* SrO-terminated tetragonal SrTiO3(001), initially clean, with 7.4 HBr nm⁻² adsorbed, reaction HBr(g) → HBr(surface, split or whole), surface unit cell of 1.21 nm²: HSE06//r2SCAN+rVV10 (remark: not checked against measurements; a rebuilt layer, which a real surface needn't reach) mean differential reaction energy over the range from zero to this coverage -1.89 eV, ΔEr averaged over the coverage interval starting at 5.0 nm⁻² and ending at this coverage -1.45 eV
* initially bare Si(111), with adatoms and rest atoms (2×2), after adsorbing 2.6 Br per nm², reaction HBr(g) → Br(surface) + 1/2 H2(g), 1.53 nm² cell: HSE06//r2SCAN+rVV10 (remark: r2SCAN+rVV10 missed its lab check on metals) mean differential reaction energy over the range from zero to this coverage -1.77 eV
* iridium (100) surface, bare before adsorption, with 27.2 × 10¹⁴ O atoms/cm² adsorbed, reaction H2O(g) → O(surface) + H2(g), surface unit cell of 1.18 nm²: r2SCAN+rVV10 (remark: this method missed its lab check; a rebuilt layer, which a real surface needn't reach) mean differential reaction energy over the range from zero to this coverage 1.11 eV
* AlN(0001) after 8.0 HCl per nm² adsorb on a surface having three Al–NH2 and one Al–NH3 per four top-layer Al atoms, reaction HCl(g) → HCl(surface, split or whole), surface unit cell of 1.00 nm²: rev-vdW-DF2//r2SCAN+rVV10 (remark: not checked against measurements; the polar slab has an unscreened field) mean differential reaction energy over the range from zero to this coverage -1.36 eV, ΔEr averaged over the coverage interval starting at 6.0 nm⁻² and ending at this coverage -1.42 eV
* O-covered buckled-dimer Si0.5Ge0.5(100)-p(2×2) (19.6 O per nm², starting from the bare surface), reaction O(g) → O(surface), surface unit cell of 1.23 nm²: r2SCAN+rVV10 (remark: this method missed its lab check on metals; a rebuilt layer, which a real surface needn't reach; one random arrangement of the alloy) mean differential reaction energy over the range from zero to this coverage -6.94 eV
* diamond(111), with one H on each top C atom, after adsorbing 6.8 HF per nm², reaction HF(g) → HF(surface, split or whole), 0.88 nm² cell: RPBE//r2SCAN+rVV10 (remark: r2SCAN+rVV10 missed its lab check on metals; a rebuilt layer, which a real surface needn't reach) mean differential reaction energy over the range from zero to this coverage 0.30 eV, ΔEr averaged over the coverage interval starting at 4.6 nm⁻² and ending at this coverage -0.25 eV
* (-111) surface of monoclinic HfO2, bare at first, then loaded with 5.3 HCl per nm², reaction HCl(g) → HCl(surface, split or whole), surface unit cell of 1.31 nm²: RPBE//r2SCAN+rVV10 (remark: not checked against measurements; a rebuilt layer, which a real surface needn't reach) ΔEr averaged over the coverage interval starting at 3.1 nm⁻² and ending at this coverage -0.61 eV
* H-passivated Ge(100)-(2×1), one H per dimer atom, with 0.8 O per nm² adsorbed, reaction H2O(g) → O(surface) + H2(g), surface unit cell of 1.28 nm²: (RPA+rSE)@PBEsol//r2SCAN+rVV10 (remark: r2SCAN+rVV10 missed its lab check on metals) mean differential reaction energy over the range from zero to this coverage -0.18 eV
* niobium (110) surface, bare before adsorption, with 9.8 × 10¹⁴ I atoms/cm² adsorbed, reaction HI(g) → I(surface) + 1/2 H2(g), surface unit cell of 0.92 nm²: rev-vdW-DF2//r2SCAN+rVV10 (remark: r2SCAN+rVV10 missed its lab check; a rebuilt layer, which a real surface needn't reach) mean differential reaction energy over the range from zero to this coverage -1.95 eV
* hydroxylated m-ZrO2(001) (7.5 bridging OH nm⁻²) after exchange of 0.9 OH nm⁻² for Cl, reaction OH(surface) + HCl(g) → Cl(surface) + H2O(g), surface unit cell of 1.07 nm²: r2SCAN+rVV10 (remark: not checked against measurements) mean differential reaction energy over the range from zero to this coverage -0.01 eV
* hexagonal La2O3(0001), initially bare, with 7.5 O per nm² each replaced by 2 Cl, reaction O(surface) + 2 HCl(g) → 2 Cl(surface) + H2O(g), surface unit cell of 1.20 nm²: rev-vdW-DF2//r2SCAN+rVV10 (remark: not checked against measurements; a rebuilt layer, which a real surface needn't reach) mean differential reaction energy over the range from zero to this coverage -2.55 eV, ΔEr averaged over the coverage interval starting at 5.8 nm⁻² and ending at this coverage -2.27 eV
* initially bare Cu2O(111) after substitution of 7.3 O per nm², each by 2 Cl, reaction O(surface) + 2 HCl(g) → 2 Cl(surface) + H2O(g), surface unit cell of 1.24 nm²: RPBE//r2SCAN+rVV10 (remark: not checked against measurements; a rebuilt layer, which a real surface needn't reach) mean differential reaction energy over the range from zero to this coverage -1.50 eV, ΔEr averaged over the coverage interval starting at 4.8 nm⁻² and ending at this coverage -1.01 eV
* initially pristine MgO (100), with 5.7 O per nm² replaced by S, reaction O(surface) + 1/2 S2(g) → S(surface) + 1/2 O2(g), surface unit cell of 1.41 nm²: rev-vdW-DF2//r2SCAN+rVV10 (remark: not checked against measurements; a rebuilt layer, which a real surface needn't reach) mean differential reaction energy over the range from zero to this coverage 2.40 eV
* ZrN(100) slab, initially bare, with O surface coverage of 9.5 atoms per square nanometre, reaction O(g) → O(surface), surface unit cell of 0.84 nm²: r2SCAN+rVV10 (remark: not checked against measurements; a rebuilt layer, which a real surface needn't reach; the slab may be too thin) mean differential reaction energy over the range from zero to this coverage -7.05 eV
* initially bare GaAs(110) surface at HBr coverage of 8.9 nm⁻², reaction HBr(g) → HBr(surface, split or whole), surface unit cell of 1.35 nm²: RPBE//r2SCAN+rVV10 (remark: r2SCAN+rVV10 missed its lab check on metals; a rebuilt layer, which a real surface needn't reach) mean differential reaction energy over the range from zero to this coverage -0.57 eV, ΔEr averaged over the coverage interval starting at 6.7 nm⁻² and ending at this coverage -0.50 eV
* surface obtained from clean α-Al2O3(1-102) by exchanging 1.6 O/nm² for 2 Cl apiece, reaction O(surface) + 2 HCl(g) → 2 Cl(surface) + H2O(g), surface unit cell of 1.22 nm²: r2SCAN+rVV10 (remark: not checked against measurements; a rebuilt layer, which a real surface needn't reach) mean differential reaction energy over the range from zero to this coverage -1.27 eV, ΔEr averaged over the coverage interval starting at 0.8 nm⁻² and ending at this coverage -1.41 eV
* initially bare α-quartz SiO2(0001), closed by siloxane bridges, after replacing 4.9 O per nm² by S, reaction O(surface) + 1/2 S2(g) → S(surface) + 1/2 O2(g), surface unit cell of 1.44 nm²: HSE06//r2SCAN+rVV10 (remark: not checked against measurements) mean differential reaction energy over the range from zero to this coverage 2.92 eV
* GaN(10-10) with one OH on each top Ga and one H on each top N, after adsorption of 1.0 HCl per nm², reaction HCl(g) → HCl(surface, split or whole), surface unit cell of 0.99 nm²: HSE06//r2SCAN+rVV10 (remark: not checked against measurements; a rebuilt layer, which a real surface needn't reach) mean differential reaction energy over the range from zero to this coverage -1.26 eV
* initially bare Rh(111), after adsorbing 1.3 Br per nm², reaction HBr(g) → Br(surface) + 1/2 H2(g), 0.75 nm² cell: r2SCAN+rVV10 (remark: this method missed its lab check; its electronic state is in doubt; r2SCAN+rVV10's magnetism here may be an artefact) mean differential reaction energy over the range from zero to this coverage -1.90 eV
* HF/GeO2(110) (rutile, 8.4 molecules nm⁻² adsorbed on the clean surface), reaction HF(g) → HF(surface, split or whole), surface unit cell of 1.07 nm²: RPBE//r2SCAN+rVV10 (remark: not checked against measurements; sensitive to the slab's thickness) mean differential reaction energy over the range from zero to this coverage -0.65 eV, ΔEr averaged over the coverage interval starting at 5.6 nm⁻² and ending at this coverage -0.32 eV
* InP(110) slab, initially bare, with N surface coverage of 4.1 atoms per square nanometre, reaction 1/2 N2(g) → N(surface), surface unit cell of 1.47 nm²: r2SCAN+rVV10 (remark: this method missed its lab check on metals; a rebuilt layer, which a real surface needn't reach) mean differential reaction energy over the range from zero to this coverage 0.05 eV, ΔEr averaged over the coverage interval starting at 2.7 nm⁻² and ending at this coverage 0.03 eV
* initially bare rutile TiO2(110), after adsorbing 5.2 HBr per nm², reaction HBr(g) → HBr(surface, split or whole), 1.15 nm² cell: r2SCAN+rVV10 (remark: not checked against measurements; a rebuilt layer, which a real surface needn't reach; sensitive to the slab's thickness) mean differential reaction energy over the range from zero to this coverage -1.16 eV, ΔEr averaged over the coverage interval starting at 3.5 nm⁻² and ending at this coverage -0.74 eV
* initially bare 4H-SiC(11-20), after adsorbing 1.9 Cl per nm², reaction HCl(g) → Cl(surface) + 1/2 H2(g), 1.07 nm² cell: HSE06//r2SCAN+rVV10 (remark: r2SCAN+rVV10 missed its lab check on metals) mean differential reaction energy over the range from zero to this coverage -1.15 eV
* (111) surface of bixbyite Y2O3, initially bare, after O→S exchange of 4.6 per square nanometre, reaction O(surface) + 1/2 S2(g) → S(surface) + 1/2 O2(g), surface unit cell of 1.94 nm²: HSE06//r2SCAN+rVV10 (remark: not checked against measurements; a rebuilt layer, which a real surface needn't reach) mean differential reaction energy over the range from zero to this coverage 1.64 eV
* rearranged bare β-Si3N4(0001) after HF adsorption to a coverage of 6.0 nm⁻², reaction HF(g) → HF(surface, split or whole), surface unit cell of 1.50 nm²: RPA@PBEsol//r2SCAN+rVV10 (remark: not checked against measurements; a rebuilt layer, which a real surface needn't reach; its edge-sharing tetrahedra may be unusually reactive) mean differential reaction energy over the range from zero to this coverage -4.00 eV
* aluminum (100) surface, bare before adsorption, with 9.4 × 10¹⁴ Br atoms/cm² adsorbed, reaction HBr(g) → Br(surface) + 1/2 H2(g), surface unit cell of 1.27 nm²: rev-vdW-DF2//r2SCAN+rVV10 (remark: r2SCAN+rVV10 missed its lab check; a rebuilt layer, which a real surface needn't reach) mean differential reaction energy over the range from zero to this coverage -1.38 eV
* (001) surface of monoclinic WO3, bare at first, then loaded with 2.8 HF per nm², reaction HF(g) → HF(surface, split or whole), surface unit cell of 1.08 nm²: HSE06//r2SCAN+rVV10 (remark: not checked against measurements) mean differential reaction energy over the range from zero to this coverage -0.59 eV, ΔEr averaged over the coverage interval starting at 1.8 nm⁻² and ending at this coverage -0.54 eV
* (10-10)-oriented wurtzite ZnO with H adsorbed on its bare surface to an areal density of 8.9 nm⁻², reaction 1/2 H2(g) → H(surface), surface unit cell of 1.34 nm²: RPBE//r2SCAN+rVV10 (remark: not checked against measurements) ΔEr averaged over the coverage interval starting at 6.0 nm⁻² and ending at this coverage -0.16 eV
* tantalum (110) surface, bare before adsorption, with 6.5 × 10¹⁴ O atoms/cm² adsorbed, reaction O(g) → O(surface), surface unit cell of 0.92 nm²: rev-vdW-DF2//r2SCAN+rVV10 (remark: r2SCAN+rVV10 missed its lab check) mean differential reaction energy over the range from zero to this coverage -8.10 eV
* gold (100) surface, bare before adsorption, with 5.9 × 10¹⁴ S atoms/cm² adsorbed, reaction H2S(g) → S(surface) + H2(g), surface unit cell of 1.34 nm²: rev-vdW-DF2//r2SCAN+rVV10 (remark: r2SCAN+rVV10 missed its lab check; a rebuilt layer, which a real surface needn't reach) mean differential reaction energy over the range from zero to this coverage -0.41 eV
* NbN(100) slab, initially bare, with H surface coverage of 7.7 atoms per square nanometre, reaction 1/2 H2(g) → H(surface), surface unit cell of 0.78 nm²: RPBE//r2SCAN+rVV10 (remark: not checked against measurements; a rebuilt layer, which a real surface needn't reach) mean differential reaction energy over the range from zero to this coverage 0.03 eV, ΔEr averaged over the coverage interval starting at 5.2 nm⁻² and ending at this coverage -0.07 eV
* palladium (111) surface, bare before adsorption, with 15.3 × 10¹⁴ F atoms/cm² adsorbed, reaction 1/2 F2(g) → F(surface), surface unit cell of 0.79 nm²: RPBE//r2SCAN+rVV10 (remark: r2SCAN+rVV10 missed its lab check; a rebuilt layer, which a real surface needn't reach; its electronic state is in doubt; r2SCAN+rVV10's magnetism here may be an artefact) mean differential reaction energy over the range from zero to this coverage -1.68 eV, ΔEr averaged over the coverage interval starting at 11.5 nm⁻² and ending at this coverage -1.73 eV